First-principles data

SrBe2N2 (strontium beryllium nitride) (#140); r2SCAN+rVV10; magnetic moment: 0.00 μB per atom
Li2Ca3S4 (lithium calcium sulfide) (#166); r2SCAN; magnetic moment: 0.00 μB per atom
cubic indium arsenide (#216); r2SCAN+rVV10; magnetic moment: 0.00 μB per atom
CsTaSe3 (cesium tantalum selenide) (#36); r2SCAN; magnetic moment: 0.00 μB per atom
ScInF6 (P312); r2SCAN+rVV10; magnetic moment: 0.00 μB per atom
BaY2NiO5 (P4/mbm); r2SCAN; magnetic moment: 0.00 μB per atom
Sr-Ni-Ga compound SrNi4Ga2 (#136); r2SCAN; magnetic moment: 0.00 μB per atom
Ba2MgAl4Si (barium magnesium aluminum silicide) (#99); PBE; magnetic moment: 0.00 μB per atom
Re3B (rhenium boride) (#63); PBEsol; magnetic moment: 0.00 μB per atom
Li-Ir-Pt-Ga compound Li11Ir7Pt4Ga22 (#166); r2SCAN; magnetic moment: 0.00 μB per atom
DyBe2Si2 (I4/mmm); r2SCAN (remark: 4f moments left out); magnetic moment: 0.00 μB per atom
SrAl2H2 (strontium aluminum hydride) (#164); r2SCAN+rVV10; magnetic moment: 0.00 μB per atom
TbRu2Al2B (terbium ruthenium aluminum boride) (#123); r2SCAN (remark: 4f moments left out); magnetic moment: 0.00 μB per atom
TiPtH (titanium platinum hydride) (#129); r2SCAN (remark: the magnetic order is undecided); magnetic moment: 0.17 μB per atom
Ca-Ir-In compound Ca2IrIn (#225); PBE; magnetic moment: 0.00 μB per atom
Rb2PdTe2 (rubidium palladium telluride) (#71); r2SCAN+rVV10; magnetic moment: 0.00 μB per atom
YTiNbO6 (yttrium titanium niobium oxide) (#8); r2SCAN; magnetic moment: 0.00 μB per atom
YCoSi (yttrium cobalt silicide) (#62); r2SCAN+rVV10; magnetic moment: 0.00 μB per atom
Cs6Al4O9 (cesium aluminum oxide) (#166); PBE; magnetic moment: 0.00 μB per atom
Ba2Sr2Cu13 (P6/mmm); PBE; magnetic moment: 0.00 μB per atom
SrMgSi (strontium magnesium silicide) (#62); r2SCAN; magnetic moment: 0.00 μB per atom
K2Pb2O3 (potassium lead oxide) (#199); r2SCAN; magnetic moment: 0.00 μB per atom
RhIr2Te6 (rhodium iridium telluride) (#2); r2SCAN; magnetic moment: 0.00 μB per atom
LaRh2As2 (lanthanum rhodium arsenide) (#129); PBE; magnetic moment: 0.00 μB per atom
LuHfH4 (lutetium hafnium hydride) (#123); r2SCAN+rVV10; magnetic moment: 0.00 μB per atom
ordered CrAs0.5P0.5 (#51); r2SCAN; magnetic moment: 0.00 μB per atom
TlBi(PO4)2 (#82); r2SCAN+rVV10; magnetic moment: 0.00 μB per atom
Pb2ZnF6 (Cmce); r2SCAN; magnetic moment: 0.00 μB per atom
Pd-Cu compound PdCu3 (#225); PBE; magnetic moment: 0.00 μB per atom
sodium pentafluorotellurate(IV) (NaTeF5) (#8); PBEsol; magnetic moment: 0.00 μB per atom
ZnGa2HfN4 (zinc gallium hafnium nitride) (#156); HSE06; magnetic moment: 0.00 μB per atom
Gd3Pd7P4 (gadolinium palladium phosphide) (#12); r2SCAN (remark: the magnetic order is undecided); magnetic moment: 0.00 μB per atom